Q: What does DFT-r2SCAN give for the (112) surface of WMo [Cmmm]?
A: The work function is 4.36 eV.

Q: What does DFT-r2SCAN give for the tetragonal Sn₄Y(101) surface [I4/m]?
A: The work function is 4.24 eV.

Q: What does DFT-r2SCAN give for the orthorhombic B₂CaRh₂(111) surface [Fddd]?
A: The work function is 3.30 eV.

Task: estimate the r2SCAN+rVV10 result for the monoclinic AlPdTe₂(001) surface [P2/m].
Answer: work function 4.86 eV

Q: What does DFT-r2SCAN give for the tetragonal InRu₃Sc₄(100) surface [P4/mmm]?
A: The work function is 3.91 eV.

Task: estimate the DFT-PBEsol result for the monoclinic GaIr₃Ti₂(112̄) surface [C2/m].
Answer: work function 4.63 eV

Q: What does DFT-r2SCAN give for the cubic BaCuSi(100) surface [P2₁3]?
A: The work function is 2.86 eV.

Task: estimate the r2SCAN+rVV10 result for the tetragonal Ba₃Ge₁₆Ir₄(116) surface [I4/mmm].
Answer: work function 4.12 eV